DFT results

Calculations on the first intermediate in the aqueous cleavage of the Si-O bond of Si(NH2)(OH)2-OSiH3 (a cluster model of silicon oxynitride) by water (helped by H3PO4) (3 further explicit waters, etchant at 1 mol/L, associative path; at this point: adduct) with ωB97M-V/SMD//B3LYP-D4 yield a bond order (Wiberg) of the Si–O linkage to the departing fragment of 0.69, an IAO charge on the central Si atom of 1.87 e and a q_IAO(leaving O) of -1.02 e.